- KCrUO6(NO3) in P21/c: DFT (r2SCAN) Li insertion capacity 54 mAh/g
- hexagonal zinc(II) sulfide: DFT (r2SCAN) E_b (hydrogenic donor) 41.7 meV, donor Bohr radius 20.5 Å, static dielectric constant for point-charge screening 8.4
- tetragonal MgGa₂GeN₄ in I4̄2m: DFT-LDA volume 11 Å^3/atom
- hexagonal LaPt₃Al₂ in P6/mmm, neutral aluminum-site vacancy (V_Al): DFT (r2SCAN) net magnetic moment of the vacancy supercell relative to the pristine supercell 0.00 Bohr magnetons